Task: estimate the MACE-MPA-0 (machine-learned potential) result for Nb<sub>4</sub>VN<sub>5</sub> (space group I4/mmm) (remark: without LO-TO splitting).
Answer: highest zone-center phonon 499 cm⁻¹

Task: estimate the GGA-PBE result for a 2D sheet of ordered GeS<sub>0.5</sub>Se<sub>0.5</sub> (remark: without LO-TO splitting).
Answer: highest zone-center phonon 298 cm⁻¹

Q: What does SevenNet-0 (machine-learned potential) give for BaSrAl8 (space group Cmmm) (+0.8% uniaxial strain along [100]) (remark: without LO-TO splitting)?
A: The highest zone-center phonon is 295 cm⁻¹.

Q: What does HSE06 hybrid DFT give for Sc2AlN3 (space group P-3m1) (+1% uniaxial strain along [11-20])?
A: The calculated band gap is 1.31 eV.

Task: estimate the GGA-PBEsol result for ErNiBi (space group F-43m) (with the lattice vectors of ScNiBi).
Answer: mean Fermi velocity 0.991 10⁵ m/s and largest spin moment on one atom 2.632 μB

Task: estimate the r2SCAN meta-GGA result for Heusler LuAu<sub>2</sub>In ((001) biaxial strain, ε = -1.5%).
Answer: density 14.07 g/cm³, mean distance to the nearest neighbour 2.971 Å, shortest distance from Au to its first shell of neighbours 2.971 Å, longest distance from Au to its first shell of neighbours 2.971 Å and strain normal to the (001) plane 2.605 %

Q: What does PW91 give for HfRuN<sub>2</sub> (space group P-6m2)?
A: The volume is 11.1 Å³ per atom.

Task: estimate the PET-MAD-S 1.6 (machine-learned potential) result for Sc2GaN3 (space group P-3m1).
Answer: volume 10.6 Å³ per atom

Q: What does GGA-PBE give for Mn<sub>2</sub>V<sub>2</sub>CP<sub>2</sub> (space group P-62m)?
A: The formation energy is -0.57 eV per atom.

Task: estimate the r2SCAN meta-GGA result for Mg<sub>2</sub>ZnO<sub>3</sub> (space group P-3m1) (uniaxially strained by -1.2% along [0001]).
Answer: lowest optical phonon at the zone centre (negative if imaginary) 147.6 cm⁻¹, mean electronic relative permittivity 3.449, long-wavelength refractive index (mean over directions) 1.857 and birefringence (extraordinary less ordinary index) -0.024

Task: estimate the GGA-PBE result for CuAl2-type chromium diantimonide (space group I4/mcm) (spin-unpolarized).
Answer: density of states within about 0.4 eV of the Fermi level 1.164 states/eV per atom

Task: estimate the GGA-PBE result for ordered YSc<sub>0.5</sub>In<sub>0.5</sub>N<sub>2</sub> (space group R-3m) ((10-10) biaxial strain, ε = +1%).
Answer: strain normal to the (10-10) plane -0.583 %

Task: estimate the GGA-PBEsol result for AgTaO<sub>3</sub> (silver tantalate) (space group R-3c).
Answer: hole mass (harmonic mean over directions) 1.678 m_e

Task: estimate the PET-MAD-S 1.6 (machine-learned potential) result for InGaAlSb<sub>3</sub> (space group P3m1).
Answer: bulk modulus 47 GPa

Task: estimate the r2SCAN meta-GGA result for AgSbVO<sub>4</sub> (space group P4<sub>3</sub>22).
Answer: magnetic moment 0.00 μB per atom

Task: estimate the DFT-LDA result for MgNiZn (space group Imma) (at 6 GPa).
Answer: density of states within about 0.2 eV of the Fermi level 0.411 states/eV per atom

Task: estimate the TPSS result for Fe<sub>3</sub>O<sub>4</sub> (ferroferric oxide) (space group Fd-3m) (remark: not the ground state).
Answer: magnetic moment 0.86 μB per atom
Measurements on Fe3O4 (Fd-3m) find a saturation moment per atom of 0.586 μB (approximate).

Q: What does MACE-MPA-0 (machine-learned potential) give for FeCoPd (space group I4mm) (remark: doubtful: it relaxed to a cell whose proportions differ from the given one's by over 8%)?
A: The formation energy is 0.01 eV per atom.

Task: estimate the GGA-PBEsol result for AuAg<sub>2</sub>Br<sub>3</sub> (space group Cmcm) (with the lattice vectors of AuAg<sub>2</sub>Cl<sub>3</sub>).
Answer: mean distance to the nearest neighbour 2.587 Å and mean distance from the Br site to its first shell of neighbours 2.662 Å

Task: estimate the GGA-PBEsol result for ordered In<sub>0.5</sub>Ga<sub>0.5</sub>N (space group Cm).
Answer: lattice constant a 5.822 Å, lattice constant b 10.07 Å, lattice constant c 5.429 Å, density 6.650 g/cm³, mean distance to the nearest neighbour 1.996 Å and β of the conventional cell 90.00 °

Task: estimate the GW (G0W0@PBE) result for ordered Sn<sub>0.5</sub>Si<sub>0.5</sub>C (space group P-4m2) ((110) biaxial strain, ε = +3%).
Answer: calculated smallest direct gap 2.423 eV

Task: estimate the GGA-PBEsol result for ordered SrHf<sub>0.5</sub>Ti<sub>0.5</sub>O<sub>3</sub> (space group Amm2) (uniaxially strained by -2.4% along [100]).
Answer: volume 12.8 Å³ per atom

Task: estimate the MACE-MPA-0 (machine-learned potential) result for ordered Ba<sub>0.5</sub>Ca<sub>0.5</sub>SnO<sub>3</sub> (space group P4/mmm).
Answer: volume 14.0 Å³ per atom

Task: estimate the r2SCAN+D3(BJ) result for MgZn<sub>5</sub>O<sub>6</sub> (space group Cm) (remark: doubtful: it includes the strain energy of another functional's geometry).
Answer: formation energy -1.87 eV per atom